{"formula": "tetragonal hafnium indium antimonide Hf2InSb3", "sg": "P-4m2", "xc": "r2SCAN", "worst-axis ρ_0λ [×10⁻¹⁶ Ω m²]": 62.1}
{"formula": "tetragonal Au4 Ge3 Si1 Sr2", "sg": "P-4m2", "xc": "r2SCAN", "volume per atom [Å³/atom]": 21}
{"formula": "LaMgPt2Ga", "sg": "I-4m2", "xc": "r2SCAN", "g(E_F) [per eV per atom]": 0.53}
{"formula": "BaIr3Ge2", "sg": "P6/mmm", "xc": "r2SCAN", "ε″ (interband, 0.5 eV)": 71, "ε″ (interband, 0.75 eV)": 36, "ε″ (interband, 1 eV)": 38, "ε″ (interband, 1.25 eV)": 21, "ε″ (interband, 1.5 eV)": 19, "ε″ (interband, 2 eV)": 15}
{"formula": "hexagonal intermetallic URhAl", "sg": "P-62m", "xc": "r2SCAN", "real relative permittivity (n² − k²) at 633 nm": 1.4, "imaginary relative permittivity (2nk) at 633 nm": 25}
{"formula": "V2H", "sg": "C2/m", "xc": "r2SCAN", "remark": "elastically unstable", "single-crystal elastic constant C11 [GPa]": 294, "single-crystal elastic constant C12 [GPa]": 142, "single-crystal elastic constant C13 [GPa]": 173, "single-crystal elastic constant C22 [GPa]": 311, "single-crystal elastic constant C23 [GPa]": 155, "single-crystal elastic constant C33 [GPa]": 294}
{"formula": "tetragonal intermetallic Y4CoIn3", "sg": "P4/mmm", "xc": "r2SCAN", "average interband contribution to Im(ε) in the 800–2500 nm range": 27}
{"formula": "monoclinic intermetallic CaMgZn11", "sg": "C2/m", "xc": "r2SCAN", "plasma energy [eV]": 5.70, "Fermi-surface rms average of v_F [×10⁵ m/s]": 8.63, "ρ_0λ product [×10⁻¹⁶ Ω m²]": 13.9, "minimum plasma frequency [eV]": 5.11, "max. plasma freq. [eV]": 6.65, "resistivity scaling figure of merit ρλ for the best axis [×10⁻¹⁶ Ω m²]": 11.3}
{"formula": "TaCo2Ru", "sg": "P4/mmm", "xc": "r2SCAN", "largest magnetic moment from the spin density integrated over an atomic sphere [Bohr magnetons]": 1.43, "energy of the lowest competing magnetic order relative to the lowest altermagnetic order [meV per magnetic atom]": -19}
{"formula": "Fe3OF5", "sg": "C2/m", "xc": "HSE06", "highest Fe on-site moment magnitude within atom-centered spheres [Bohr magnetons]": 3.97, "highest O on-site moment magnitude within atom-centered spheres [Bohr magnetons]": 0.28}
{"formula": "CuHgMn2O6", "sg": "C2/m", "xc": "HSE06", "highest Mn on-site moment magnitude within atom-centered spheres [Bohr magnetons]": 2.61, "highest Cu on-site moment magnitude within atom-centered spheres [Bohr magnetons]": 0.71, "highest O on-site moment magnitude within atom-centered spheres [Bohr magnetons]": 0.12}
{"formula": "Tl3MnSe4", "sg": "I-43m", "xc": "HSE06", "computed VBM–CBM gap [eV]": 0.0}
{"formula": "monoclinic C19H12O2S2", "sg": "C2/c", "xc": "r²SCAN+rVV10", "formation enthalpy [eV/atom]": -0.1}
{"formula": "monoclinic cesium potassium bismuth chloride CsK2BiCl6", "sg": "C2/c", "xc": "r²SCAN shifted to the HSE06 gap with spin–orbit coupling", "long-wavelength refractive index": 1.82, "ion-clamped dielectric constant": 3.33, "RI at 589 nm": 1.89, "long-wavelength birefringence": 0.023, "birefringence value (Δn) at λ = 589 nm": 0.027, "Abbe value": 17}
{"formula": "Ca5Au2Ge2", "sg": "Cmce", "xc": "r2SCAN", "real relative permittivity (n² − k²) at 633 nm": 2.4, "imaginary relative permittivity (2nk) at 633 nm": 9.7}
{"formula": "Sr2NiPtN", "sg": "P4/mmm", "xc": "r2SCAN", "ε″ (interband, 3 eV)": 10, "ε″ (interband, 5 eV)": 3.7}